Calculated properties

Compound	Symmetry	Case	Theory	Remark	Result	observed
B4PAs2Sb	R3m	-	r2SCAN+rVV10	-	calculated maximum bandgap in the neighbourhood of the Fermi energy 0.672 eV; calculated E_gap (HOMO-LUMO) 0.672 eV	-
Hf3Ge2	P4/mbm	Mn atom occupying a Ge lattice site, sublattice concentration 1/12	HISS	-	DOS within ~0.4 eV of E_F 0.463 states/eV per atom; near-E_F spin polarization 8.23 %; maximum local spin moment 4.063 μ_B	-
AuIn2	Fm-3m	V substituting for Au, 1 in 8	GGA-PBEsol	-	substitution energy E_sub 2.19 eV	-
Ga2PAs	Pmc21	-	GGA-PBEsol	-	conduction-band effective mass 0.15 m_e	-
distrontium silicate	Fddd	-	GGA-PBEsol	-	calculated band gap E_g 3.96 eV	-
Rh2AgZn3	P4/mmm	(110) surface, 8.6 Å film	HSE06	-	DOS within ~0.2 eV of E_F 0.310 states/eV per atom	-
chalcopyrite copper indium disulfide	I-42d	Be atom occupying a Cu lattice site, sublattice concentration 1/8	r2SCAN+D3(BJ)-ATM	-	substitution energy E_sub 0.04 eV	-
NbRu3Ni2Al4(0 1 0) surface	Amm2	4.2 Å slab	r2SCAN+rVV10	doubtful	DOS within ~0.2 eV of E_F 0.673 states/eV per atom	-
Ca2TeF2	I4/mmm	Ag atom occupying a Ca lattice site, sublattice concentration 1/10	r²SCAN	-	lattice parameter a 3.957 angstrom; c-axis length 12.77 angstrom; mean distance between the dopant and its 4 nearest neighbours 2.896 angstrom; ΔV/V (per-atom volumes) 2.507 %	-
YbZnPb(10-10) surface	P63mc	16.3 Å slab	HSE06	-	DOS within ~0.2 eV of E_F 0.341 states/eV per atom	-
TlSnBr3	R3c	-	GGA-PBEsol	-	calculated maximum bandgap in the neighbourhood of the Fermi energy 1.315 eV; calculated E_gap (HOMO-LUMO) 1.315 eV	-
Y6RhZn5	C2/m	Au atom occupying a Zn lattice site (next to 8 Y and 6 Zn), sublattice concentration 1/15	r²SCAN	-	substitution energy E_sub -1.02 eV	-
Ca3Ag2Zn(1 0 1) surface	P4/mmm	13.8 Å slab	rev-vdW-DF2	doubtful: it includes the strain energy of another functional's geometry	E_surf 0.88 J/m²	-
Y8As4PSe3	R-3m	neutral As-on-Se antisite, 32-atom cell, from the pure elements	r2SCAN+SOC	doubtful: it includes the strain energy of another functional's geometry	formation energy E_f 0.51 eV	-
Li2Cd2In2Te5Se	P1	-	MACE-MPA-0 (machine-learned potential)	-	bulk modulus 28 GPa	-
RuRh3Co2	P3m1	(11-20) surface, 4.0 Å film	MACE-MPA-0 (machine-learned potential)	-	E_surf 2.44 J/m²	-
Pd8AuSn2(0 0 1) surface	Immm	12.0 Å slab	PET-OMat-S (machine-learned potential)	-	E_surf 1.33 J/m²	-
Nb2WS4Se2	Cm	-	BEEF-vdW	-	average volume per atom 21.3 A^3/atom	-
PtB	-	(11-20) film, about 9 Å thick, with Ni for the outermost Pt	GGA-PBEsol	-	work function 4.96 eV	-
Fe12ZnInGe2	I4/mmm	-	GGA-PBEsol	-	DOS within ~0.4 eV of E_F 0.595 states/eV per atom; near-E_F spin polarization -43.23 %; maximum local spin moment 2.439 μ_B; excess enthalpy over a mechanical mixture of P4/mmm Fe6ZnGe and P4/mmm Fe6InGe 4.073 meV atom⁻¹	-
CaTiF6	C2/m	Y substituting for Ca, 1 in 4	MACE-MPA-0 (machine-learned potential)	-	substitution energy E_sub -1.40 eV	-
MgNb2Ir3	P4/mmm	neutral Nb on the Mg site, 24-atom simulation cell	GGA-PBEsol	-	DOS within ~0.4 eV of E_F 0.697 states/eV per atom	-
Ti3VGe4Si4	C2	neutral H interstitial, 36-atom cell, from the pure elements	LDA	doubtful: it includes the strain energy of another functional's geometry	formation energy E_f 0.15 eV	-
cinnabar (mercury(II) sulfide)	-	-	r2SCANh	-	calculated maximum bandgap in the neighbourhood of the Fermi energy 2.241 eV; calculated E_gap (HOMO-LUMO) 2.241 eV	band gap 2.1 eV (cinnabar (alpha), direct)
ilmenite-type cadmium metastannate	-	Ru atom occupying a Cd lattice site, sublattice concentration 1/8	r2SCAN-L	-	substitution energy E_sub 2.83 eV	-
Pt5Cu3	R-3m	-	SevenNet-0 (machine-learned potential)	-	formation energy per atom -0.14 eV/atom	-
cesium strontium trifluoride	P4/mbm	neutral vacant F site (4-fold site), 40-atom simulation cell	GGA-PBEsol	-	total magnetic moment per cell 1 μ_B; maximum local spin moment 0.026 μ_B	-
TiZn6	R-3m	(0001) surface, 20.7 Å film	r²SCAN	-	average nearest-neighbor distance 2.507 angstrom; geometric slab thickness excluding atomic radii 18.99 angstrom; minimum interatomic distance 2.428 angstrom	-
AgCu2BiF8	I-4	-	r2SCAN+D3(BJ)	-	maximum local spin moment 0.755 μ_B	-
Nb5Fe(1 0 0) surface	Cmmm	4.5 Å slab	r²SCAN	-	DOS within ~0.2 eV of E_F 1.196 states/eV per atom; near-E_F spin polarization 4.17 %; maximum local spin moment 1.541 μ_B	-
FeNiPt5	Imm2	-	r²SCAN	doubtful: it includes the strain energy of another functional's geometry	formation energy per atom -0.15 eV/atom	-
Y3Pd8Au	Cm	Cu atom occupying a Pd lattice site (site 4 of 4), sublattice concentration 1/24	HSE06	-	substitution energy E_sub 0.33 eV	-